Calculated properties

the reaction Ir(CH2CHCHCH2)(Cp)* → Ir(Cp)* + CH2CHCHCH2* on Ir(111) precovered with 7.4 O per nm², 1.61 nm² cell by harmonic transition-state theory on optB88-vdW//rev-vdW-DF2 (remark: the same calculation in rev-vdW-DF2 missed its lab check on clean surfaces' barriers; DFT didn't follow the whole path; may be too fast, as any rise to the separated fragments isn't counted) → decadic logarithm of the forward rate coefficient in s⁻¹ at 200 °C 5.1, decadic logarithm of the forward rate coefficient in s⁻¹ at 300 °C 6.6, decadic logarithm of the forward rate coefficient in s⁻¹ at 400 °C 7.7, log10 of the reactive sticking probability at 300 °C, assuming no blocking by the layer -1.0
reaction MoCp(CO)2(NO)* → Mo(cyclo[CCHCHCHCH])(CO)2(NO)* + H* on Mo(321) precovered with 10.8 O per nm², slab area 1.67 × 10⁻¹⁴ cm² per cell by harmonic transition-state theory on rev-vdW-DF2 (remark: this method missed its lab check on clean surfaces' barriers; the barrier may be too high, as the path starts above the reactants' lowest state; may be too fast, as any rise to the separated fragments isn't counted) → decadic logarithm of the forward rate coefficient in s⁻¹ at 200 °C -5.5, decadic logarithm of the forward rate coefficient in s⁻¹ at 300 °C -2.3, decadic logarithm of the forward rate coefficient in s⁻¹ at 400 °C 0.0, log10 of the reactive sticking probability at 300 °C, assuming no blocking by the layer 0.0
dissociation of adsorbed BHCl into adsorbed BCl and H on Rh(100) by harmonic transition-state theory on r²SCAN+rVV10//rev-vdW-DF2 (remark: the same calculation in rev-vdW-DF2 missed its lab check on barriers; the saddle is mainly another motion than the bond's breaking) → decadic logarithm of the forward rate coefficient in s⁻¹ at 200 °C 11.8, decadic logarithm of the forward rate coefficient in s⁻¹ at 300 °C 12.0, decadic logarithm of the forward rate coefficient in s⁻¹ at 400 °C 12.2, log10 of the reverse rate constant in s⁻¹ at 300 °C, per site at unit coverages 2.3